Computed values

Crystal & Case & Functional & Interatomic distance R(H-I) of the incipient bond [Å] & Mayer bond order between the bond-forming H and I atoms \\
\hline
transition state for the gas-phase silylation reaction MoI₄ + SiH₄ → Mo(SiH₃)I₃ + HI & on the S = 1 surface & ωB97X-D3(BJ) & 1.65 & 0.78 \\